Simulation summary

| Crystal | Symmetry | Case | Functional | Remark | Formation energy [eV] |
|---|---|---|---|---|---|
| ordered PbS0.75Se0.25 | Fmm2, No. 42 | Pb_i^{×} defect, pure-element reservoirs, 32-atom supercell | DFT-HSE06 | doubtful: it includes the strain energy of another functional's geometry | 3.22 |
| Ce2NiGa10 | I4/mmm, No. 139 | Ni_Ga^{×} defect (site 1 of 4), pure-element reservoirs, 26-atom supercell | DFT-r2SCAN | doubtful: the cells may be in different spin or electronic states, so their differences needn't come from the stated change | -1.11 |
| Sc6PtSe2 | P-62m, No. 189 | V_Sc^{×} defect (11-fold site), pure-element reservoirs, 27-atom supercell | r2SCAN+SOC | doubtful: it includes the strain energy of another functional's geometry | 1.00 |
| CsNaHgTe2 | C2/m, No. 12 | V_Cs^{×} defect, pure-element reservoirs, 30-atom supercell | r2SCAN+D4 | doubtful: it includes the strain energy of another functional's geometry | 3.76 |
| ZrTaIr6 | P4/mmm, No. 123 | Ir_Zr^{×} defect, pure-element reservoirs, 32-atom supercell | DFT-r2SCAN | - | 4.31 |
| PdRh2S4 | I41/amd, No. 141 | S_Rh^{×} defect, pure-element reservoirs, 28-atom supercell | r2SCAN+rVV10 | - | 2.25 |
| Ca3Cu2Zn2Sb4 | P-3m1 | neutral Cu vacancy, 44-atom cell, from the pure elements | DFT (LDA) | doubtful: it includes the strain energy of another functional's geometry | 0.23 |
| RhIn4 | P2/m | neutral In interstitial, 30-atom cell, In-rich | DFT-PBEsol | - | 0.39 |